When Si₄₄H₃₃N₂₃ glass (2.417 g/cc) is calculated with r2SCAN+rVV10 (remark: a learned potential made the glass; this method failed its lab check; its conductivities tend to be low), the Allen–Feldman thermal conductivity κAF at T = 600 K is 0.915 W/(m K).
We ran r2SCAN+rVV10 on amorphous Si75Zr25 oxynitride with 14% N (remark: a learned potential made the glass; this method failed its lab check; its conductivities tend to be low) and found that its Allen–Feldman thermal conductivity κAF at T = 600 K is 1.01 W/(m K).
We ran r2SCAN+rVV10 on amorphous Si68Al32 oxynitride with 68% N (remark: a learned potential made the glass; this method failed its lab check; its conductivities tend to be low) and found that its Allen–Feldman thermal conductivity κAF at T = 100 K is 0.488 W/(m K), its Allen–Feldman thermal conductivity κAF at T = 150 K is 0.781 W/(m K), its Allen–Feldman thermal conductivity κAF at T = 200 K is 1.01 W/(m K), its Allen–Feldman thermal conductivity κAF at T = 250 K is 1.17 W/(m K), its Allen–Feldman thermal conductivity κAF at T = 400 K is 1.47 W/(m K) and its Allen–Feldman thermal conductivity κAF at T = 500 K is 1.58 W/(m K).
When amorphous Al67Hf17La16 oxide is calculated with r2SCAN+rVV10 (remark: a learned potential made the glass; this method failed its lab check; its conductivities tend to be low), the Allen–Feldman thermal conductivity κAF at T = 100 K is 0.398 W/(m K), the Allen–Feldman thermal conductivity κAF at T = 150 K is 0.590 W/(m K), the Allen–Feldman thermal conductivity κAF at T = 200 K is 0.737 W/(m K), the Allen–Feldman thermal conductivity κAF at T = 250 K is 0.846 W/(m K), the Allen–Feldman thermal conductivity κAF at T = 400 K is 1.03 W/(m K) and the Allen–Feldman thermal conductivity κAF at T = 500 K is 1.09 W/(m K).